| formula | system | functional | isotropic ¹⁴N hfcc [MHz] | nitrogen-14 anisotropic hyperfine parameter (A∥ − a)/2 [MHz] | C_Q(¹⁴N) [MHz] | EFG asymmetry parameter η | site spin magnetisation (Voronoi-cell integration) [electrons] | spin-up minus spin-down s occupation in the atom's PAW sphere [electrons] |
|---|---|---|---|---|---|---|---|---|
| w-aluminum nitride | Ca_Al-Ca_Al associate, charge 0, spin 1, about C1 symmetry, nucleus: N with 2 Al at 1.84 to 1.85 Å and 2 Ca at 2.21 to 2.27 Å, with the most spin | HSE06 | 9.39 | 18.0 | 5.82 | 0.29 | 0.779 | 0.017 |